Calculated properties

Calculations on a Zn atom (bonded to 4 O; to 5 O without the defect; 2.48 Å from the defect) at interstitial H (charge +1; as a hydroxyl; nearest metals Zn at 2.5 Å, Ga at 2.5 Å, Zn at 2.5 Å, Zn at 2.6 Å and Ga at 2.8 Å) in amorphous Ga-Zn oxide (Ga:Zn = 1:1) with HSE06 on r²SCAN geometries (remark: such values missed their lab check; a learned potential made the glass; includes a lasting rearrangement of the glass) yield an electric quadrupole interaction constant C_Q(⁶⁷Zn) of -18.7 MHz.
Calculations on a Hf atom (bonded to 4 N, and to 2 Pd of the surface) of intact adsorbed Hf(NMe2)4 on pristine palladium (111) substrate (surface coverage 0.95 nm⁻²) with r²SCAN ΔSCF on r²SCAN+rVV10 geometries (remark: its lab check passed, but had no case like this; its calibration, in a metal, may not carry over; less sure for a transition metal in a compound) yield a binding energy of the Hf 4f7/2 photoemission line (zero at the Fermi level, calibrated using one measured line) of 15.17 eV.
With BEEF-vdW on rev-vdW-DF2 geometries, we obtain for an ordered monolayer of the phosphonic acid C12H11O3P (R-PO(OH)2 → RPO3H* + ½ H2, R = biphenyl-4-yl) on pristine (100) facet of Cu (remark: not checked against measurements; a small difference, which magnifies errors) a ΔE per added molecule (3.94 → 4.51 molecules/nm², ΔE < 0 favorable) of 0.0 eV.
With r²SCAN, we obtain for interstitial germanium (Ge(i)) diffusion in Mo2C in Pbcn, orthorhombic (b > c > a) a net atomic charge of Ge from Bader analysis, lowest-energy state of -0.25 e, a Ge magnetic moment in the lowest-energy configuration of 0 μB, a ΔV_rel (ground state) of 16.2 Å3, a shortest Ge-Mo distance in the lowest-energy state of 2.36 Å and a shortest Ge-C distance in the lowest-energy state of 2.37 Å.
Calculations on an O atom (bonded to 1 In, 2 Ga and 1 Zn; 2.98 Å from the defect) at interstitial H (charge -1; as H on metal; nearest metals Ga at 1.6 Å, In at 2.0 Å, Zn at 3.0 Å, Ga at 3.1 Å and In at 3.5 Å) in a-InGaZnO (In:Ga:Zn = 2:3:1) with r²SCAN (remark: such values missed their lab check; a learned potential made the glass; usually not the lowest form at this charge; includes a lasting rearrangement of the glass) yield a C_Q(¹⁷O) of -3.64 MHz and an asymmetry parameter of the nuclear quadrupole interaction of 0.49.
With ωB97M-V//ωB97X-D3(BJ), we obtain for the gas-phase reaction HfCp2Cl2 + SiH(OSiH3)3 → HfHCpCl2 + Si(OSiH3)3(cyclo[CHCHCHCHCH]) (second reactant: a molecular model of a hydride; surface modeled: silica) (remark: not checked against measurements) an enthalpy of the singlet transition state relative to the separated reactants at 298 K of 159.8 kJ mol⁻¹.
Calculations on a short-circuited Ru(0001)/HfO2(111)/Ru(0001) capacitor with a polar Pca2_1 film (6 cation planes thick, hcp Ru strained to fit the film, abrupt single-domain model, polarization counted from cubic fluorite, polarized from bottom to top, with one O vacancy just under cation plane 6 from the bottom (by its place in the cubic fluorite), on a site that is threefold in the bulk, one per 45 Å², neutral cell) with PBEsol with a finer k-mesh on r²SCAN+rVV10 geometries (remark: not checked against measurements) yield a formation energy of a vacancy with respect to O2 at 0 K, without correction of 4.80 eV.
With optB88-vdW//rev-vdW-DF2, we obtain for the reaction MoOCl4* + Al* → MoOCl3* + AlCl* on Mo(110) precovered with 14.3 Al per nm² (slab area 1.12 × 10⁻¹⁴ cm² per cell) (remark: the same calculation in rev-vdW-DF2 missed its lab check on clean surfaces' barriers; only an estimate, as no saddle converged; the clean surface's value is doubtful) a ΔETS relative to the clean surface (gas-phase reference for both) of 2.92 eV.
Calculations on As on O's site in monoclinic HfO2 in P21/c (threefold O site, charge +1, As relaxed off the site, like an interstitial beside a vacancy, no free-carrier scattering, 1e20 defects/cm³, axes a < b < c) with r²SCAN + T-matrix and Boltzmann transport (remark: this method missed its lab check on dopants that give free carriers; the defect's scattering is probably a little low; the host's anharmonic force constants fit less well than usual) yield a lattice thermal conductivity κ_lat in the [100] direction at room temperature of 9.55 W/m-K, a phonon thermal conductivity in the b direction at room temperature of 10.1 W/m-K and a lattice thermal conductivity κL along c* at room temperature of 8.29 W/m-K.
Calculations on (Ca, Ti)-codoped w-AlN with Ca on 16.7% and Ti on 16.7% of cation sites ((0001) film with εxx = εyy = 0% in the film plane, one Al32Ca8Ti8N48 SQS supercell, all dipoles reversed together via the layered hexagonal structure) with GGA-PBEsol (remark: the same calculation in r2SCAN+rVV10 missed its lab check; real films switch at far lower fields) yield an intrinsic coercive field from the maximum slope of the switching path, forward of 27.8 MV/cm and an intrinsic Ec from the steepest slope of the path (backward) of 26.2 MV/cm.
With r²SCAN+rVV10, we obtain for the reaction ZnEt* → Zn* + Et* (further dissociation; following ZnEt2 → ZnEt* + Et*; the grafted Zn is bonded to two O of the surface) on pristine anatase TiO2(101) (slab model with a 1.16 nm² lateral cell) a TS distance between the C and Ti atoms that become bonded of 2.14 Å, a TS bond length of the Zn–C bond that is cleaved of 2.95 Å and a lower bound on the size of the imaginary frequency along the reaction coordinate at the TS of 48 cm⁻¹.
Calculations on the nitrogen vacancy with an added fluorine atom near the interface of Si3N4 deposited on the polar faces of GaN (1.4 Å into amorphous Si3N4 from interface 2 (N face, (000-1), of GaN)) with TASK (remark: one site in one model; the same calculation in HSE06 missed its lab check) yield a trap energy ET − EV for the +2/0 transition, with respect to the GaN valence band of 1.55 eV.